Computed values

| Crystal | Space group | System | Theory | Remark | Result |
|---|---|---|---|---|---|
| gas-phase reaction B(iBu)3 → BH(iBu)2 + Me2C=CH2 | - | - | CCSD(T)//ωB97M-V | the same calculation in ωB97M-V missed its lab check | activation enthalpy at 298 K (one step) 115.9 kJ/mol |
| orthorhombic HfCoP | Pnma | r2SCAN-relaxed structure, b < a < c | LAK + Boltzmann transport with a constant mean free path | not checked against measurements; its Fermi surface is small, so slight doping could change this greatly | transverse orbital magnetoresistance Δρ/ρ (averaged over three axes, with field times mean free path at 100 T nm) 4.7 %; transverse orbital magnetoresistance Δρ/ρ (averaged over three axes, with field times mean free path at 1000 T nm) 160 %; longitudinal orbital magnetoresistance Δρ/ρ (averaged over three axes, with field times mean free path at 100 T nm) 1.0 %; longitudinal orbital magnetoresistance Δρ/ρ (averaged over three axes, with field times mean free path at 1000 T nm) 18 % |
| lone Cs atom on free-standing graphene with a 4-vacancy cluster comprising one C site and its three adjacent sites | - | initial adsorption site, periodic layer of 68 atoms per supercell | r2SCAN+rVV10 | - | work function (on the atom's side) 3.65 eV |
| (Sc, Ta):HfO2, antipolar orthorhombic Pbca, Sc/(all cations) = 3.12%, Ta/(all cations) = 3.12% | - | unstressed, disorder represented by a single Hf30ScTaO64 quasirandom cell | HSE06 on r2SCAN+rVV10 geometries | not checked against measurements | calculated band gap (counting any defect levels) 5.42 eV |
| monoclinic HfO2(010) between TiN(001) electrodes | - | O atom (bonded to 1 Ti at 1.79 Å and 1 Hf at 1.99 Å with an angle of 148°; bonded to the added Ti; 4.2 Å into the monoclinic HfO2(010) from the electrode's outer plane) at Ti on Hf's site (3.3 Å into the monoclinic HfO2(010) from the electrode's outer plane) in a stack | r2SCAN ΔSCF | atoms' shifts narrowly missed their lab check; one small model of the interface; the stack has a lower, rebuilt form; includes a wider rearrangement of the stack; the oxide's binding energies are probably too high | core-level O 1s binding energy (from the Fermi level, calibrated to one measured line) 530.94 eV |
| gas-phase reaction CH3C(O)OH + Si(OH)(OSiH3)3 → H2O + Si(OSiH3)3(OC(O)(CH3)) | - | second reactant: a molecular model of a lone silanol; surface modeled: silica | PW6B95-D3(BJ)//ωB97X-D3(BJ) | not checked against measurements | reaction enthalpy at 298 K -4.3 kJ/mol |
| zero-bias MIM junction of FE Hf0.5Zr0.5O2(001) (Pca2_1) with Mo(110) on both sides | - | 8 cation planes thick, ordered alloy, bcc Mo strained to fit the film, single domain, polarization counted from cubic fluorite, with Si in place of all the outermost cations at its top interface, polarized toward the top interface, at the interface that the polarization points toward | r2SCAN+rVV10 | not checked against measurements; an interface reacted; the film reconstructed here | areal density of contacts from the film's O to the electrode's Mo 17.7 per nm²; shortest length of contacts from the film's O to the electrode's Mo 1.99 Å; mean length of contacts from the film's O to the electrode's Mo 2.17 Å; areal density of contacts from the film's Si to the electrode's Mo 16.4 per nm²; shortest length of contacts from the film's Si to the electrode's Mo 2.39 Å; mean length of contacts from the film's Si to the electrode's Mo 2.77 Å |
| Pb single atom on pristine GaSe monolayer, free-standing | - | - | r2SCAN+rVV10 | this method missed its lab check | binding energy (at its deepest site, against the free atom, positive if bound) 0.78 eV; energy relative to bulk Pb (at its deepest site) 2.32 eV |
| initially bare monoclinic HfO2(-111), after adsorbing 5.3 HBr per nm² | - | 1.31 nm² cell | r2SCAN+rVV10 | a rebuilt layer, which a real surface needn't reach | mean Bader charge (added H bonded to 1 O) 0.62 e; mean H-O bond length (added H bonded to 1 O) 0.980 Å |
| neutral S atom interacting with a neutral Rb atom in vacuum | - | lowest-energy state found, zero impact parameter, as a function of c.m. collision energy | scalar-relativistic PBE0 | not checked against measurements | distance of closest approach (at 1000 eV) 0.527 Å; distance of closest approach (at 3000 eV) 0.3504 Å |
| cubic aluminum (Al) | Fm-3m | interstitial B paired with interstitial O, supercell of 108 sites, d(B–O) = 5.19 Å, no host neighbors in common, CN(B–Al) = 6, CN(O–Al) = 4 | PBEsol on rescaled r2SCAN geometries | not checked against measurements; takes r2SCAN's k-mesh correction, which is too large for this functional | binding energy (positive if they attract) 0.031 eV |
| theta-aluminum oxide | - | V_O–V_Al, charge 0, spin 1/2, on the Al site with 4 O at a mean 1.77 Å and the O site with 3 Al at a mean 1.83 Å, about Cs symmetry, nucleus: Al with 4 O at 1.75 to 1.80 Å, 4.32 Å from the atom with the most spin, mean of 2 alike | r2SCAN on HSE06 geometries | - | quadrupole coupling eQVzz/h of ²⁷Al 5.28 MHz; net spin on the atom (in its Voronoi cell) 0.000 electrons |